Relaxed structures from a DFT study of these cases:
- interstitial Ar in Co (Fm-3m); ferromagnetic
- a neutral Co vacancy in Co (Fm-3m); ferromagnetic
- Ar trapped at a vacancy in Co (Fm-3m); ferromagnetic
- Ar migration by the interstitial mechanism in Co (Fm-3m); ferromagnetic

They can include metastable forms, forms that only their symmetry keeps from distorting, and reference structures, such as a clean host or a free molecule. Many lattices were held, and may come from another functional. Learned potentials proposed many of the starting structures, and made any amorphous part.

A supercell (1 Ar and 108 Co atoms, net moment 182 μB), relaxed in RPBE:
109
Lattice="0 -10.6606 0 -10.6606 0 0 0 0 -10.6606" pbc="T T T"
Co -6.783 -9.209 -9.208
Co -9.21 -6.782 -9.21
Co -3.557 -8.886 -8.886
Co -0.041 -8.906 -8.905
Co -5.29 -7.087 -8.905
Co -1.773 -7.106 -8.886
Co -7.085 -5.29 -8.905
Co -3.534 -5.322 -8.9
Co -0.124 -5.207 -8.869
Co -8.885 -3.559 -8.886
Co -5.32 -3.535 -8.9
Co -1.808 -3.523 -8.893
Co -7.105 -1.774 -8.886
Co -3.522 -1.809 -8.893
Co -0.009 -1.797 -8.9
Co -5.207 -0.124 -8.869
Co -8.905 -0.042 -8.905
Co -1.796 -0.011 -8.9
Ar -7.997 -7.994 -7.994
Co -5.289 -8.907 -7.086
Co -1.773 -8.886 -7.105
Co -3.557 -7.106 -7.106
Co -0.042 -7.086 -7.085
Co -8.905 -5.289 -7.085
Co -1.796 -5.322 -7.09
Co -5.206 -5.207 -7.122
Co -7.105 -3.558 -7.105
Co -3.522 -3.523 -7.098
Co -0.01 -3.535 -7.09
Co -8.885 -1.774 -7.106
Co -5.32 -1.797 -7.091
Co -1.808 -1.809 -7.098
Co -0.123 -0.125 -7.122
Co -7.085 -0.043 -7.085
Co -3.534 -0.011 -7.091
Co -9.209 -9.21 -6.781
Co -6.781 -6.782 -6.781
Co -7.085 -8.907 -5.289
Co -3.534 -8.902 -5.321
Co -8.905 -7.086 -5.289
Co -1.796 -7.092 -5.32
Co -3.538 -5.307 -5.306
Co -0.006 -5.325 -5.324
Co -1.779 -3.552 -5.317
Co -8.9 -3.535 -5.32
Co -5.305 -3.539 -5.306
Co -7.09 -1.797 -5.321
Co -3.55 -1.78 -5.317
Co -0.024 -1.793 -5.306
Co -5.324 -0.007 -5.324
Co -1.792 -0.025 -5.306
Co -0.124 -8.87 -5.207
Co -5.206 -7.124 -5.206
Co -7.122 -5.207 -5.206
Co -8.868 -0.125 -5.207
Co -8.885 -8.886 -3.558
Co -7.105 -7.106 -3.558
Co -1.779 -5.318 -3.551
Co -0.013 -3.552 -3.551
Co -5.317 -1.78 -3.551
Co -3.55 -0.014 -3.551
Co -5.32 -8.902 -3.534
Co -1.808 -8.894 -3.522
Co -3.522 -7.099 -3.522
Co -0.01 -7.092 -3.534
Co -8.9 -5.321 -3.534
Co -5.306 -5.307 -3.538
Co -7.097 -3.523 -3.522
Co -3.547 -3.548 -3.547
Co -8.893 -1.809 -3.522
Co -1.783 -1.784 -3.547
Co -7.09 -0.011 -3.534
Co -0.024 -0.025 -3.538
Co -7.105 -8.887 -1.773
Co -3.522 -8.894 -1.808
Co -0.009 -8.901 -1.796
Co -8.885 -7.106 -1.773
Co -5.32 -7.092 -1.796
Co -1.808 -7.099 -1.808
Co -7.09 -5.322 -1.796
Co -3.551 -5.318 -1.779
Co -0.024 -5.307 -1.792
Co -5.317 -3.552 -1.779
Co -8.893 -3.523 -1.808
Co -1.783 -3.548 -1.783
Co -7.097 -1.809 -1.808
Co -3.547 -1.784 -1.783
Co -0.013 -1.78 -1.779
Co -8.9 -0.011 -1.796
Co -5.306 -0.025 -1.792
Co -1.779 -0.014 -1.779
Co -5.207 -8.87 -0.123
Co -0.124 -7.123 -0.124
Co -8.868 -5.207 -0.124
Co -7.122 -0.124 -0.123
Co -8.905 -8.906 -0.041
Co -1.796 -8.901 -0.01
Co -7.085 -7.086 -0.042
Co -3.534 -7.092 -0.01
Co -5.324 -5.325 -0.006
Co -1.792 -5.307 -0.025
Co -3.551 -3.552 -0.013
Co -7.09 -3.535 -0.01
Co -0.024 -3.539 -0.025
Co -8.9 -1.797 -0.01
Co -5.306 -1.793 -0.024
Co -1.779 -1.78 -0.013
Co -3.538 -0.025 -0.024
Co -0.006 -0.007 -0.006

A supercell (1 Ar and 108 Co atoms, net moment 181.8 μB), relaxed in RPBE:
109
Lattice="0 -10.6606 0 -10.6606 0 0 0 0 -10.6606" pbc="T T T"
Co -7.107 -3.563 -10.642
Co -9.089 -7.005 -9.103
Co -5.127 -7.008 -9.103
Ar -7.114 -8.939 -8.936
Co -3.541 -8.903 -8.902
Co -0.013 -8.902 -8.902
Co -1.777 -7.108 -8.877
Co -3.495 -5.282 -8.907
Co -0.059 -5.281 -8.907
Co -8.88 -3.526 -8.925
Co -5.334 -3.526 -8.925
Co -1.777 -3.535 -8.906
Co -7.107 -1.752 -8.882
Co -3.531 -1.796 -8.905
Co -0.022 -1.796 -8.905
Co -9.003 -0.123 -8.875
Co -5.212 -0.121 -8.876
Co -1.777 -0.008 -8.905
Co -7.107 -5.392 -8.835
Co -1.777 -8.878 -7.108
Co -8.153 -7.067 -7.066
Co -6.061 -7.066 -7.065
Co -3.541 -7.098 -7.097
Co -0.013 -7.097 -7.096
Co -1.777 -5.331 -7.1
Co -9.015 -5.052 -7.118
Co -5.198 -5.051 -7.119
Co -7.107 -3.527 -7.107
Co -3.469 -3.495 -7.099
Co -0.084 -3.496 -7.098
Co -8.914 -1.798 -7.087
Co -5.3 -1.798 -7.087
Co -1.777 -1.782 -7.097
Co -3.463 -0.077 -7.09
Co -0.091 -0.078 -7.089
Co -9.089 -9.103 -7.004
Co -5.127 -9.103 -7.007
Co -7.107 -0.113 -6.995
Co -7.107 -8.835 -5.391
Co -7.107 -5.364 -5.364
Co -3.495 -8.908 -5.281
Co -0.059 -8.907 -5.28
Co -1.777 -7.101 -5.33
Co -3.519 -5.303 -5.303
Co -0.034 -5.303 -5.302
Co -8.887 -3.541 -5.288
Co -5.326 -3.541 -5.289
Co -1.777 -3.543 -5.303
Co -7.106 -1.794 -5.301
Co -3.546 -1.786 -5.297
Co -0.007 -1.787 -5.297
Co -8.896 -0.04 -5.272
Co -5.317 -0.039 -5.272
Co -1.777 -0.026 -5.292
Co -9.014 -7.119 -5.051
Co -5.198 -7.119 -5.051
Co -7.107 -10.643 -3.562
Co -7.106 -3.578 -3.577
Co -8.88 -8.925 -3.525
Co -5.334 -8.926 -3.525
Co -1.777 -8.907 -3.534
Co -7.107 -7.107 -3.527
Co -3.469 -7.099 -3.495
Co -0.084 -7.099 -3.495
Co -8.887 -5.289 -3.54
Co -5.326 -5.29 -3.54
Co -1.777 -5.304 -3.542
Co -3.553 -3.542 -3.541
Co 0 -3.542 -3.541
Co -8.884 -1.786 -3.532
Co -5.329 -1.786 -3.532
Co -1.777 -1.781 -3.544
Co -3.545 -0.023 -3.536
Co -0.008 -0.024 -3.536
Co -7.107 -8.883 -1.752
Co -3.531 -8.905 -1.795
Co -0.022 -8.905 -1.796
Co -8.914 -7.088 -1.798
Co -5.3 -7.088 -1.797
Co -1.777 -7.098 -1.782
Co -7.107 -5.302 -1.793
Co -3.546 -5.298 -1.786
Co -0.007 -5.298 -1.786
Co -8.884 -3.533 -1.785
Co -5.329 -3.533 -1.785
Co -1.777 -3.544 -1.78
Co -7.107 -1.8 -1.799
Co -3.542 -1.781 -1.78
Co -0.011 -1.781 -1.78
Co -8.891 -0.031 -1.786
Co -5.322 -0.031 -1.786
Co -1.777 -0.014 -1.779
Co -9.003 -8.876 -0.122
Co -5.212 -8.877 -0.12
Co -3.463 -7.09 -0.077
Co -0.091 -7.09 -0.077
Co -7.107 -6.996 -0.112
Co -7.106 -0.106 -0.105
Co -1.777 -8.906 -0.007
Co -8.896 -5.273 -0.039
Co -5.317 -5.273 -0.038
Co -1.777 -5.293 -0.025
Co -3.545 -3.537 -0.023
Co -0.008 -3.537 -0.023
Co -8.891 -1.787 -0.031
Co -5.322 -1.787 -0.03
Co -1.777 -1.78 -0.013
Co -3.542 -0.022 -0.021
Co -0.01 -0.022 -0.021

A supercell (1 Ar and 107 Co atoms, net moment 180.9 μB), relaxed in RPBE:
108
Lattice="0 -10.6606 0 -10.6606 0 0 0 0 -10.6606" pbc="T T T"
Co -8.775 -8.777 -10.659
Co -1.886 -8.775 -10.658
Co -8.777 -1.885 -10.658
Co -1.885 -1.886 -10.658
Co -7.088 -8.87 -8.869
Co -3.571 -8.87 -8.868
Co -8.869 -7.09 -8.869
Co -5.33 -7.099 -8.876
Co -1.792 -7.09 -8.869
Co -7.098 -5.332 -8.876
Co -3.563 -5.331 -8.876
Co 0 -5.331 -8.887
Co -8.869 -3.573 -8.868
Co -5.33 -3.564 -8.876
Co -1.792 -3.573 -8.869
Co -7.089 -1.793 -8.869
Co -3.571 -1.793 -8.868
Co -5.33 -0.001 -8.887
Co -0.001 -8.778 -8.778
Co -0.001 -1.884 -8.777
Co -8.778 -0.001 -8.777
Co -1.883 -0.001 -8.777
Co -8.869 -8.87 -7.091
Co -5.33 -8.877 -7.098
Co -1.792 -8.87 -7.09
Co -7.1 -7.101 -7.1
Co -3.561 -7.101 -7.1
Co 0 -7.089 -7.088
Co -8.876 -5.332 -7.098
Co -5.33 -5.332 -7.105
Co -1.784 -5.332 -7.098
Co -7.1 -3.562 -7.1
Co -3.561 -3.562 -7.1
Co 0 -3.575 -7.088
Co -8.868 -1.793 -7.09
Co -5.33 -1.786 -7.098
Co -1.792 -1.793 -7.09
Co -7.087 -0.001 -7.088
Co -3.574 -0.001 -7.088
Co 0 -0.001 -7.13
Co -7.097 -8.877 -5.332
Co -3.563 -8.877 -5.331
Co 0 -8.888 -5.332
Co -8.876 -7.098 -5.331
Co -5.33 -7.106 -5.331
Co -1.784 -7.099 -5.331
Co -7.104 -5.332 -5.331
Co -3.556 -5.332 -5.331
Co 0 -5.332 -5.331
Co -8.876 -3.565 -5.331
Co -5.33 -3.558 -5.331
Co -1.784 -3.564 -5.331
Co -7.097 -1.786 -5.331
Co -3.563 -1.786 -5.331
Co 0 -1.775 -5.332
Co -8.886 -0.001 -5.332
Co -5.33 -0.001 -5.331
Co -1.774 -0.001 -5.332
Co -8.868 -8.869 -3.574
Co -5.33 -8.877 -3.564
Co -1.792 -8.87 -3.573
Co -7.099 -7.101 -3.562
Co -3.561 -7.101 -3.561
Co 0 -7.088 -3.574
Co -8.876 -5.332 -3.564
Co -5.33 -5.332 -3.557
Co -1.784 -5.331 -3.563
Co -7.099 -3.562 -3.562
Co -3.561 -3.562 -3.561
Co 0 -3.575 -3.574
Co -8.868 -1.794 -3.575
Co -5.33 -1.786 -3.564
Co -1.792 -1.793 -3.573
Co -7.087 -0.001 -3.575
Co -3.574 -0.001 -3.575
Co 0 -0.001 -3.535
Co -0.001 -8.775 -1.885
Co 0.001 -1.885 -1.885
Co -8.775 -0.001 -1.886
Co -1.886 0 -1.886
Co -7.088 -8.869 -1.792
Co -3.572 -8.869 -1.792
Co -8.868 -7.09 -1.792
Co -5.33 -7.098 -1.785
Co -1.792 -7.09 -1.792
Co -7.097 -5.331 -1.785
Co -3.563 -5.331 -1.785
Co 0 -5.331 -1.774
Co -8.868 -3.573 -1.792
Co -5.33 -3.564 -1.785
Co -1.792 -3.573 -1.792
Co -7.088 -1.794 -1.792
Co -3.571 -1.794 -1.792
Co -5.33 -0.001 -1.774
Ar -0.002 -10.654 -0.008
Co -5.33 -8.888 0
Co -7.087 -7.088 0
Co -3.574 -7.087 0
Co 0 -7.13 0
Co -8.887 -5.331 -0.001
Co -5.33 -5.331 0
Co -1.773 -5.331 0
Co -7.087 -3.574 0
Co -3.574 -3.575 0
Co 0 -3.532 0
Co -5.33 -1.775 -0.001
Co -7.128 -0.001 0
Co -3.531 -0.001 0
